Calculated properties

We ran r2SCAN+rVV10 on a β-phase Si$_{3}$N$_{4}$(0001) surface carrying 6.0 fluorine atoms and 6.0 NH groups per nm² on which 2.7 nitrogen atoms per nm² have then been exchanged for 3 F apiece (cell area 1.50 nm²) (remark: a rebuilt layer, which a real surface needn't reach; from a provisional projection; this coverage is unstable against its neighbours, or a lower structure was missed) and found that its ICOHP_avg,before of retained Si–N back bonds for surface Si that ends up bonded to 1 added F is -8.15 eV and its average Si-N back-bond ICOHP after surface modification (unbroken bonds, surface Si with 1 added F) is -8.07 eV.